Simulation summary

[r2SCAN meta-GGA] AgLa₃GeS₇ (P6₃): frequency of the strongest IR mode = 207 cm⁻¹, maximum IR mode intensity = 1558 km/mol, summed IR intensity ΣI_IR = 5053 km/mol, highest polar LO phonon frequency = 430 cm⁻¹
[r2SCAN+rVV10 and r2SCAN] ZrP₂S₇ (Fddd): frequency of the strongest IR mode = 484 cm⁻¹, maximum IR mode intensity = 704 km/mol, summed IR intensity ΣI_IR = 3379 km/mol, highest polar LO phonon frequency = 640 cm⁻¹
[r2SCAN and HSE06] CuTi₂O₁₀P₂ (P2₁/c): frequency of the strongest IR mode = 684 cm⁻¹, maximum IR mode intensity = 3518 km/mol, summed IR intensity ΣI_IR = 20331 km/mol, highest polar LO phonon frequency = 1231 cm⁻¹
[r2SCAN+U and HSE06] Sr3CrTi2O9 (C2/m): frequency of the strongest IR mode = 63 cm⁻¹, maximum IR mode intensity = 8311 km/mol, summed IR intensity ΣI_IR = 31212 km/mol, highest polar LO phonon frequency = 838 cm⁻¹
[r2SCAN+U and HSE06] PdMnTeO₆ (P3̄1c): frequency of the strongest IR mode = 517 cm⁻¹, maximum IR mode intensity = 3273 km/mol, summed IR intensity ΣI_IR = 5492 km/mol, highest polar LO phonon frequency = 687 cm⁻¹
[r2SCAN meta-GGA] Cu₂BaO₂ (I4₁/amd): frequency of the strongest IR mode = 612 cm⁻¹, maximum IR mode intensity = 559 km/mol, summed IR intensity ΣI_IR = 1748 km/mol, highest polar LO phonon frequency = 638 cm⁻¹
[r2SCAN meta-GGA] Ca2Nb2O7 (C2/m): frequency of the strongest IR mode = 722 cm⁻¹, maximum IR mode intensity = 2592 km/mol, summed IR intensity ΣI_IR = 11397 km/mol, highest polar LO phonon frequency = 929 cm⁻¹
[PBEsol+U] CuTmEuS₃ (Cmcm): frequency of the strongest IR mode = 196 cm⁻¹, maximum IR mode intensity = 654 km/mol, summed IR intensity ΣI_IR = 1929 km/mol, highest polar LO phonon frequency = 298 cm⁻¹
[r2SCAN meta-GGA] KAg3S2 (Fd-3m): frequency of the strongest IR mode = 199 cm⁻¹, maximum IR mode intensity = 329 km/mol, summed IR intensity ΣI_IR = 796 km/mol, highest polar LO phonon frequency = 318 cm⁻¹
[r2SCAN+rVV10 and r2SCAN] B2 BaSe: frequency of the strongest IR mode = 87 cm⁻¹, maximum IR mode intensity = 489 km/mol, summed IR intensity ΣI_IR = 489 km/mol, highest polar LO phonon frequency = 171 cm⁻¹ [measured: BaSe (Fm-3m): zone-centre LO phonon 156 cm⁻¹]
[r2SCAN meta-GGA] perovskite HfBaS₃: frequency of the strongest IR mode = 147 cm⁻¹, maximum IR mode intensity = 1084 km/mol, summed IR intensity ΣI_IR = 2578 km/mol, highest polar LO phonon frequency = 360 cm⁻¹
[r2SCAN and HSE06] RuO₅S (C2/c): frequency of the strongest IR mode = 615 cm⁻¹, maximum IR mode intensity = 9919 km/mol, summed IR intensity ΣI_IR = 21472 km/mol, highest polar LO phonon frequency = 1210 cm⁻¹
[r2SCAN meta-GGA] IrVGe (F4̄3m): frequency of the strongest IR mode = 235 cm⁻¹, maximum IR mode intensity = 2120 km/mol, summed IR intensity ΣI_IR = 2145 km/mol, highest polar LO phonon frequency = 290 cm⁻¹
[r2SCAN meta-GGA] InCu₂BSe₄ (I4̄): frequency of the strongest IR mode = 519 cm⁻¹, maximum IR mode intensity = 766 km/mol, summed IR intensity ΣI_IR = 1608 km/mol, highest polar LO phonon frequency = 531 cm⁻¹
[r2SCAN+rVV10 and r2SCAN] YAuSe2 (Pmn21): frequency of the strongest IR mode = 167 cm⁻¹, maximum IR mode intensity = 320 km/mol, summed IR intensity ΣI_IR = 1043 km/mol, highest polar LO phonon frequency = 239 cm⁻¹
[r2SCAN meta-GGA] high-pressure clinoenstatite (MgSiO3) (C2/c): frequency of the strongest IR mode = 930 cm⁻¹, maximum IR mode intensity = 462 km/mol, summed IR intensity ΣI_IR = 3404 km/mol, highest polar LO phonon frequency = 1139 cm⁻¹
[r2SCAN+U and HSE06] VSbP₂O₈ (P2₁/m): frequency of the strongest IR mode = 1149 cm⁻¹, maximum IR mode intensity = 2738 km/mol, summed IR intensity ΣI_IR = 11587 km/mol, highest polar LO phonon frequency = 1303 cm⁻¹
[r2SCAN and HSE06] LaAg2O4 (C2/c): frequency of the strongest IR mode = 530 cm⁻¹, maximum IR mode intensity = 921 km/mol, summed IR intensity ΣI_IR = 4282 km/mol, highest polar LO phonon frequency = 608 cm⁻¹
[r2SCAN meta-GGA] PdMgF₆ (R3̄): frequency of the strongest IR mode = 592 cm⁻¹, maximum IR mode intensity = 877 km/mol, summed IR intensity ΣI_IR = 2236 km/mol, highest polar LO phonon frequency = 676 cm⁻¹
[r2SCAN meta-GGA] Nb₂Rb₄Si₈O₂₃ (P1̄): frequency of the strongest IR mode = 968 cm⁻¹, maximum IR mode intensity = 6041 km/mol, summed IR intensity ΣI_IR = 31663 km/mol, highest polar LO phonon frequency = 1204 cm⁻¹
[r2SCAN+U and HSE06] SnV3O9 (Cc): frequency of the strongest IR mode = 856 cm⁻¹, maximum IR mode intensity = 2678 km/mol, summed IR intensity ΣI_IR = 17638 km/mol, highest polar LO phonon frequency = 1021 cm⁻¹
[r2SCAN+rVV10 and r2SCAN] SnAu₂K₂S₄ (P1̄): frequency of the strongest IR mode = 323 cm⁻¹, maximum IR mode intensity = 372 km/mol, summed IR intensity ΣI_IR = 1328 km/mol, highest polar LO phonon frequency = 372 cm⁻¹
[r2SCAN+rVV10 and r2SCAN] Al₂GaSb₃ (Cc): frequency of the strongest IR mode = 317 cm⁻¹, maximum IR mode intensity = 297 km/mol, summed IR intensity ΣI_IR = 1056 km/mol, highest polar LO phonon frequency = 329 cm⁻¹
[r2SCAN+rVV10 and r2SCAN] Sn(SCN)2 (P-1): frequency of the strongest IR mode = 2098 cm⁻¹, maximum IR mode intensity = 2921 km/mol, summed IR intensity ΣI_IR = 5640 km/mol, highest polar LO phonon frequency = 2182 cm⁻¹